DFT results

Hf0.25Zr0.75O2 (polar orthorhombic Pca2₁) doped with Y on 6.25% of the cation sublattice and charge-balanced by vacancies on 1.56% of O sites, zero pressure, one Zr23Hf7Y2O63 SQS by r2SCAN+rVV10 → mean Born charge of yttrium 3.98 e, mean Born charge of zirconium 5.32 e, mean Born charge of hafnium 5.22 e, mean Born charge of oxygen -2.65 e